Simulation summary

At the r²SCAN level, Ni2Ta9S6 [P-62m] shows a reflectivity at 450 nm of 43 %, a reflectivity at 550 nm of 44 %, a reflectivity at 633 nm of 52 % and a reflectivity at 650 nm of 53 %.